Calculated properties

compound; symmetry; method; lowest optical phonon at the zone centre (negative if imaginary) [cm⁻¹]
Hf3Fe2Ni; P4/mmm; MACE-MPA-0 (machine-learned potential); 57.43